With DFT-PBE, we obtain for Os$_{2}$Si$_{2}$Sr [I4/mmm] a calculated VBM–CBM gap of 0.00 eV.
Calculations on IInLi [C2/m] with r2SCAN+rVV10, from the optical spectrum yield an intraband plasma energy ħω_p of 4.57 eV.
Calculations on CTi$_{7}$ [R3m] with DFT-PBEsol yield an electrical resistivity due to phonon scattering at 300 K along the least resistive direction of 50.92 μΩ-cm, a maximum-to-minimum directional resistivity ratio of 5.12, a phonon-limited electrical resistivity at 77 K from the Ziman formula of 11.29 μΩ-cm, a relative temperature coefficient of the electron-phonon resistivity, d(ln ρ)/dT, at 300 K of 0.36 % per K, a Drude relaxation time at 300 K of 7.6 fs and a plasma frequency (PBEsol) of 3.03 eV.
With DFT-r2SCAN, we obtain for MgMo2N3 [R-3m] a density of 7.31 g/cm3, a cohesive energy of the solid of 5.35 eV atom⁻¹ and a density of states at the Fermi level of 0.194 per eV per atom.
Calculations on Pt2O3F2 [C2/m] with DFT-r2SCAN yield a calculated minimum direct band gap of 0.10 eV.
With DFT-r2SCAN, we obtain for hexagonal OZr [P$\bar{6}$2m] a formation enthalpy of -2.90 eV atom⁻¹.
Calculations on B$_{3}$Ca$_{3}$La$_{2}$O$_{12}$Y [P1] with DD-r2SCANH with spin-orbit coupling yield an E$_{g}$^dir − E$_{g}$ (DD-r2SCANH) of 0.00 eV.
Calculations on Cu$_{3}$Te$_{2}$ [P4mm] with DFT-r2SCAN yield a density of 7.55 g/cm3, a decomposition energy (negative if stable) of 36 meV/atom, a cohesive energy of the solid of 3.29 eV atom⁻¹ and a density of states at the Fermi level of 0.36 per eV per atom.
Calculations on InO$_{3}$Ti [P$\bar{3}$1m] with DFT-HSE06 yield a calculated VBM–CBM gap of 3.30 eV.
Calculations on BrCdNO$_{3}$ [P1] with at 0 K, r2SCAN+rVV10 yield a largest clamped electro-optic coefficient of 4.24 pm/V, a max. n³r^S of 26.3 pm/V and a constant-strain n³r normalised by the permittivity along the field for the most favourable direction of 3.50 pm/V.
With r2SCAN, of the electrons alone, at long wavelengths, we obtain for BNaO$_{2}$ [P6$_{3}$/m] an index of refraction (n) of 1.458 and a n$_{max}$ − n$_{min}$ of 0.123. Experiment gives BNaO2 (R-3c) a refractive index of 1.461 (at 589 nm, least principal value).
Calculations on TlYTe2 [R-3m] with r2SCAN+rVV10 yield an atomic volume of 34.1 Å³/atom.
With r2SCAN+rVV10, we obtain for MoSe$_{4}$Ta [R3m] an atomic volume of 21.4 Å³/atom.
Calculations on TmOI [P4/nmm] with optB86b-vdW (remark: 4f moments left out) yield a magnetic moment per atom of 0.00 μB/atom.
With DFT-r2SCAN, we obtain for AsMgRh$_{2}$ [Fm$\bar{3}$m] a magnetic moment per atom of 0.25 μB/atom.
Calculations on Hg$_{2}$IP [P$\bar{4}$m2] with DFT-r2SCAN yield a magnetic moment per atom of 0.00 μB/atom.